{"compound": "Cu2ZnSnSe3Te", "space_group": "Cm", "system": "-1.2% biaxial strain in the (001) plane", "method": "PBEsol", "remark": "without LO-TO splitting", "maximum zone-center phonon frequency (no LO-TO splitting) [cm⁻¹]": 220}
{"compound": "orthorhombic Ga3PN2", "space_group": "No. 36", "system": "lattice parameters set to Ga3AsN2 values", "method": "HSE06", "remark": "without LO-TO splitting", "maximum zone-center phonon frequency (no LO-TO splitting) [cm⁻¹]": 599}
{"compound": "cubic Al3InAs4", "space_group": "No. 215", "method": "BLYP", "remark": "without LO-TO splitting", "maximum zone-center phonon frequency (no LO-TO splitting) [cm⁻¹]": 339}
{"compound": "trigonal Ta2TiSi3C6", "space_group": "No. 156", "system": "sheared by +2.4% between the [0001] and [11-20] axes", "method": "r²SCAN", "remark": "without LO-TO splitting", "maximum zone-center phonon frequency (no LO-TO splitting) [cm⁻¹]": 786}
{"compound": "Ba2LaBiO6", "space_group": "R-3", "method": "PBEsol", "remark": "without LO-TO splitting", "maximum zone-center phonon frequency (no LO-TO splitting) [cm⁻¹]": 632}
{"compound": "cubic PdNiIn2", "space_group": "No. 225", "method": "PBEsol", "remark": "without LO-TO splitting", "maximum zone-center phonon frequency (no LO-TO splitting) [cm⁻¹]": 160}
{"compound": "hexagonal AgCuGa2O4", "space_group": "No. 187", "method": "PBEsol", "remark": "without LO-TO splitting", "maximum zone-center phonon frequency (no LO-TO splitting) [cm⁻¹]": 725}
{"compound": "tetragonal Cd5S3Te2", "space_group": "No. 119", "method": "Stillinger-Weber (force field)", "remark": "without LO-TO splitting", "maximum zone-center phonon frequency (no LO-TO splitting) [cm⁻¹]": 374}
{"compound": "monoclinic GaNbO4", "space_group": "No. 12", "method": "r²SCAN", "remark": "without LO-TO splitting", "maximum zone-center phonon frequency (no LO-TO splitting) [cm⁻¹]": 919}
{"compound": "tetragonal SrPdAl3", "space_group": "No. 107", "system": "sheared by +1.12% between the [001] and [110] axes", "method": "HISS", "remark": "without LO-TO splitting", "maximum zone-center phonon frequency (no LO-TO splitting) [cm⁻¹]": 290}
{"compound": "triclinic ScBi2SbS6", "space_group": "No. 1", "system": "+1.2% uniaxial deformation along [001]", "method": "PBEsol", "remark": "without LO-TO splitting", "maximum zone-center phonon frequency (no LO-TO splitting) [cm⁻¹]": 331}
{"compound": "Cu2Sb-type MnAlGe", "space_group": "P4/nmm", "system": "+2% uniaxial strain along [001]", "method": "HSE06", "remark": "doubtful; without LO-TO splitting", "maximum zone-center phonon frequency (no LO-TO splitting) [cm⁻¹]": 307}
{"compound": "triclinic SiGeN2O", "space_group": "No. 1", "system": "under biaxial strain of +1.5% in the (001) plane, other dimensions fixed", "method": "r²SCAN", "remark": "without LO-TO splitting", "maximum zone-center phonon frequency (no LO-TO splitting) [cm⁻¹]": 947}
{"compound": "L21 TiFe2Ga", "method": "MACE-MPA-0 (machine-learned potential)", "remark": "without LO-TO splitting", "maximum zone-center phonon frequency (no LO-TO splitting) [cm⁻¹]": 248}
{"compound": "cubic MgMo2O4", "space_group": "No. 227", "system": "P = 6 GPa", "method": "PET-OMAD-S (machine-learned potential)", "remark": "without LO-TO splitting", "maximum zone-center phonon frequency (no LO-TO splitting) [cm⁻¹]": 769}
{"compound": "tetragonal CdAg2VS4", "space_group": "No. 82", "method": "r²SCAN", "remark": "without LO-TO splitting", "maximum zone-center phonon frequency (no LO-TO splitting) [cm⁻¹]": 406}
{"compound": "orthorhombic Ba5P4", "space_group": "No. 64", "method": "PBEsol", "remark": "without LO-TO splitting", "maximum zone-center phonon frequency (no LO-TO splitting) [cm⁻¹]": 370}
{"compound": "HgIn4Sb4S", "space_group": "R3m", "system": "+2% uniaxial strain along [1-100], other dimensions held", "method": "CHGNet 0.3.0 (machine-learned potential)", "remark": "without LO-TO splitting", "maximum zone-center phonon frequency (no LO-TO splitting) [cm⁻¹]": 209}
{"compound": "Pt5ZnSe", "space_group": "P4/mmm", "method": "SevenNet-l3i5 (machine-learned potential)", "remark": "without LO-TO splitting", "maximum zone-center phonon frequency (no LO-TO splitting) [cm⁻¹]": 186}
{"compound": "Li3Tl", "space_group": "Fm-3m", "system": "at 1.5 GPa", "method": "PET-OMAD-S (machine-learned potential)", "remark": "without LO-TO splitting", "maximum zone-center phonon frequency (no LO-TO splitting) [cm⁻¹]": 365}
{"compound": "trigonal Mo2S2SeTe", "space_group": "No. 156", "method": "r²SCAN+rVV10", "remark": "without LO-TO splitting", "maximum zone-center phonon frequency (no LO-TO splitting) [cm⁻¹]": 386}
{"compound": "tetragonal Ta2TiC3", "space_group": "No. 139", "method": "r²SCAN", "remark": "without LO-TO splitting", "maximum zone-center phonon frequency (no LO-TO splitting) [cm⁻¹]": 707}
{"compound": "rhombohedral Ba2SrAs2O8", "space_group": "No. 166", "method": "PBEsol", "remark": "without LO-TO splitting", "maximum zone-center phonon frequency (no LO-TO splitting) [cm⁻¹]": 847}
{"compound": "Bi2Ga2AlSb5", "space_group": "R3m", "method": "r²SCAN", "remark": "without LO-TO splitting", "maximum zone-center phonon frequency (no LO-TO splitting) [cm⁻¹]": 312}